Calculated properties

With ωB97M-V//ωB97X-D3(BJ), we obtain for formation of the Cl⁺ fragment ion from gaseous SiCl$_{3}$Br⁺ by neutral loss of SiCl$_{2}$Br (remark: not checked against measurements) a dissociation energy D_0 of 6.88 eV.
Calculations on the gas-phase dissociation ClO2F⁺ (in loosely held pieces) → ClOF + O⁺ with ωB97M-V//ωB97X-D3(BJ) (remark: not checked against measurements) yield a dissociation energy D_0 of 4.27 eV.
With ωB97M-V//ωB97X-D3(BJ), we obtain for the gas-phase dissociation Rh(N2)⁺ → Rh + N2⁺ (remark: not checked against measurements; unsure, as CCSD(T) disagrees; a ground state's spin is unsure; an atom's spin-orbit lowering may be too small) a dissociation energy D_0 of 9.72 eV.
Calculations on the gas-phase dissociation SiCl3I⁺ → SiCl3⁺ + I with ωB97M-V//ωB97X-D3(BJ) (remark: not checked against measurements) yield a dissociation energy D_0 of 1.12 eV.
Calculations on the gas-phase dissociation CFCl2Br⁻ → CFClBr + Cl⁻ with ωB97M-V//ωB97X-D3(BJ) (remark: not checked against measurements) yield a dissociation energy D_0 of 0.86 eV.
With ωB97M-V//ωB97X-D3(BJ), we obtain for formation of the H⁺ fragment ion from gaseous RhH(PF$_{3}$)$_{3}$⁺ by neutral loss of Rh(PF$_{3}$)$_{3}$ (remark: not checked against measurements) a dissociation energy D_0 of 8.31 eV.
With ωB97M-V//ωB97X-D3(BJ), we obtain for the PO(OH)$_{2}$ + OH⁺ product channel in the gas-phase dissociation of H$_{3}$PO$_{4}$⁺ (parent molecule: phosphoric acid) (remark: not checked against measurements) a dissociation energy D_0 of 7.69 eV.
With ωB97M-V//ωB97X-D3(BJ), we obtain for RhCl⁻ formation by gas-phase elimination of atomic H from RhHCl⁻ (remark: not checked against measurements; spin-contaminated) a dissociation energy D_0 of 3.16 eV.